DFT results

Formula; Symmetry; Case; Functional; DOS near E_F (about ±0.4 eV) [states/eV per atom]
tetragonal RhTiSc; P4/nmm, #129; gold substituting for rhodium (Au_Rh), on 1 of 8 sublattice sites; r2SCAN+rVV10; 0.866
orthorhombic Al₄Ni₃Co; Pmmm, #47; -; DFT (r2SCAN); 0.483